Computed values

Crystal	System	Method	Remark	Formation energy at the Fermi energy of the electrode, using the O2 molecule as the chemical potential reference [eV]
interstitial O in a stack of monoclinic HfO2(010) between W(110) electrodes with 5.6 more O per nm²	separation of 1.5 Å from the electrode's top atomic plane facing interface 1, areal concentration 9.4×10¹³ cm⁻²	r²SCAN	one site in one model; not checked against measurements	-4.06